DFT results

Within r²SCAN+rVV10, half-Heusler yttrium platinum bismuth (temperature: 300) is found to have a relative weight of four-phonon processes in the scattering of heat-conducting phonons at room temperature (r2SCAN Boltzmann transport) of 6.3 % and a phonon mean free path at 50% cumulative lattice thermal conductivity at room temperature (BTE, r2SCAN) of 55.7 nm.